crystal, space group, observed, functional, result
NiAg₂F₅, "Pbam, no. 55", -, r²SCAN+U, magnetisation 0.36 T; spin polarisation at Fermi level -100 %
VYS₃, "Pnma, no. 62", -, r²SCAN, magnetisation 0.24 T
Mn₄BaSe₈, "R-3m, no. 166", -, r²SCAN+rVV10, magnetisation 0.46 T; spin polarisation at Fermi level 100 %
Nb₂ScYGe₂, "P4mm, no. 99", -, r²SCAN, magnetisation 0.13 T; spin polarisation at Fermi level 38 %
MnCaRbCl₆, "C2, no. 5", -, r²SCAN+U+rVV10, magnetisation 0.17 T
Ni₆CoFe, "P4/mmm, no. 123", -, r²SCAN, magnetisation 1.28 T; spin polarisation at Fermi level -69 %
PtNi, "Cm, no. 8", "PtNi (disordered, Fm-3m): saturation moment per atom 0.25 μB (disordered, vibrating sample magnetometer)", r²SCAN, magnetisation 0.54 T; spin polarisation at Fermi level -58 %
Pt₉Fe₂Mo, "P4/mmm, no. 123", -, r²SCAN, magnetisation 0.047 T; spin polarisation at Fermi level 14 %